Calculated properties

We ran HSE06 on the hydrogen–hydrogen complex (H<sub>i</sub>–H<sub>i</sub>) in m-hafnium(IV) oxide (charge -1, spin 1/2, about Ci symmetry, nucleus: H with 1 H at 0.84 Å and 2 Hf at 2.05 to 2.48 Å, part of the defect and with the most spin, mean of 2 alike) (remark: this charge is never the stable one) and found that its principal ¹H hyperfine value (smallest in size) is 121 MHz, its principal ¹H hyperfine value (middle in size) is 125 MHz and its principal ¹H hyperfine value (largest in size) is 166 MHz. We ran HSE06 on the titanium–hydrogen complex (Ti<sub>Si</sub>–H<sub>i</sub>) in beta-trisilicon tetranitride (charge 0, spin 1/2, about Cs symmetry, nucleus: H with 1 N at 1.03 Å and 1 Ti at 2.32 Å, part of the defect, 2.32 Å from the atom with the most spin) and found that its principal ¹H hyperfine value (smallest in size) is -0.33 MHz, its principal ¹H hyperfine value (middle in size) is -2.52 MHz and its principal ¹H hyperfine value (largest in size) is 16.6 MHz. When the vacancy–hydrogen complex (V<sub>C</sub>–H<sub>i</sub>) in diamond (carbon) (charge -2, spin 1/2, about Cs symmetry, nucleus: H with 1 C at 1.10 Å, part of the defect, 1.96 Å from the atom with the most spin) is calculated with HSE06, the principal ¹H hyperfine value (smallest in size) is 5.09 MHz, the principal ¹H hyperfine value (middle in size) is 10.8 MHz and the principal ¹H hyperfine value (largest in size) is -13.7 MHz. We ran HSE06 on interstitial H in zinc-blende GaAs in F-43m (charge 0, spin 1/2, about C3v symmetry, nucleus: H with 1 Ga at 1.68 Å and 1 As at 1.71 Å, part of the defect, 1.71 Å from the atom with the most spin) (remark: this charge is never the stable one) and found that its principal ¹H hyperfine value (smallest in size) is -10.6 MHz, its principal ¹H hyperfine value (middle in size) is -10.6 MHz and its principal ¹H hyperfine value (largest in size) is 41.1 MHz. We ran HSE06 on a vacancy of Al next to interstitial H in wurtzite AlN in P63mc (charge 0, spin 1, about Cs symmetry, nucleus: H with 1 N at 1.03 Å, part of the defect, 2.65 Å from the atom with the most spin) and found that its principal ¹H hyperfine value (smallest in size) is 1.07 MHz, its principal ¹H hyperfine value (middle in size) is -1.93 MHz and its principal ¹H hyperfine value (largest in size) is 3.02 MHz. When the nitrogen–hydrogen complex (N<sub>O</sub>–H<sub>i</sub>) in alpha-quartz silicon(IV) oxide in P3<sub>2</sub>21 (charge -1, spin 1/2, about C1 symmetry, nucleus: H with 1 N at 1.08 Å, part of the defect and with the most spin) is calculated with HSE06 (remark: this charge is never the stable one), the principal ¹H hyperfine value (smallest in size) is -6.34 MHz, the principal ¹H hyperfine value (middle in size) is -7.08 MHz and the principal ¹H hyperfine value (largest in size) is 72.4 MHz. When Ge on Si's site next to interstitial H in 4H-SiC in P63mc (4H polytype, charge 0, spin 1/2, on the quasi-cubic site of Si, about Cs symmetry, nucleus: H with 3 Si at 1.93 to 1.95 Å and 3 C at 2.09 to 2.12 Å, part of the defect and with the most spin) is calculated with HSE06 (remark: this charge is never the stable one), the principal ¹H hyperfine value (smallest in size) is 1061 MHz, the principal ¹H hyperfine value (middle in size) is 1062 MHz and the principal ¹H hyperfine value (largest in size) is 1062 MHz. We ran HSE06 on the hydrogen–hydrogen complex (H<sub>i</sub>–H<sub>i</sub>) in ordered Hf<sub>0.5</sub>Zr<sub>0.5</sub>O<sub>2</sub> in Pc (polar orthorhombic phase, Hf and Zr in alternate (001) planes, charge -1, spin 1/2, about C1 symmetry, nucleus: H with 1 H at 0.82 Å, 2 Zr at 2.10 to 2.53 Å and 1 Hf at 2.31 Å, part of the defect, 2.1 Å from the atom with the most spin) (remark: this charge is never the stable one) and found that its principal ¹H hyperfine value (smallest in size) is 139 MHz, its principal ¹H hyperfine value (middle in size) is 150 MHz and its principal ¹H hyperfine value (largest in size) is 174 MHz.